Calculations on interstitial F in Co [P63/mmc] (ferromagnetic, another low site, F next to 4 Co, 1.49 Å from the nearest ideal Co site) with RPBE (remark: not checked against measurements) yield a ΔE above the RPBE lowest-energy site, where F has 6 Co neighbors, excluding ZPE of 0.09 eV.

Calculations on interstitial N in W2C [P-31m] (another low site, N takes a site of C and pushes that atom out, N next to 6 W and 1 C, host C displaced off the lattice sites, 0.23 Å from the nearest ideal C site) with r²SCAN+rVV10 on rescaled r²SCAN geometries (remark: not checked against measurements; the lowest interstitial has a host atom off its site, which may take a high barrier to reach) yield a ΔE vs. r2SCAN ground-state site (N coordinated by 6 W, off-site host C), excl. ZPE of 0.10 eV.